Crystal	System	Functional	Remark	Log10 of the equilibrium fractional coverage by the intact molecule, ignoring reactions (250 °C)
TiN(111) ending in a complete oxygen layer at the would-be nitrogen sites, with every third O atom bonded to H	tricarbonyl(trimethylenemethane)ruthenium adsorbed on a full inhibitor layer of 3-hexyne (bound by hexyne + H* → C6H11*; 3.1 per nm²), less one molecule per cell,, cell footprint 1.62 nm², gas pressure set to 10 Pa	transition-state theory on optB88-vdW//r2SCAN+rVV10	not checked against measurements; with estimated vibrations	-8.2
amorphous HfO2 with 6.7 OH per nm², carrying the product of O-H* + MoO2Br2 → O-MoO2Br* + HBr	H2 adsorbed, cell footprint 1.19 nm², gas pressure set to 10 Pa	transition-state theory on ωB97M-V//r2SCAN+rVV10	not checked against measurements; one patch of a glass that a learned potential made	-7.2